DFT results

GaSb, doped with 10^18 cm⁻³ Zn, grown at 700 °C with anion share 0.5 by VASP (PBEsol with hybrid band edges) → log₁₀ of the free-hole density nh in cm⁻³ 18.58, log10(compensating charge concentration [cm^-3]) 15.46, log10 dopant solubility [cm^-3] 20.33, dopant supersaturation -0.869 eV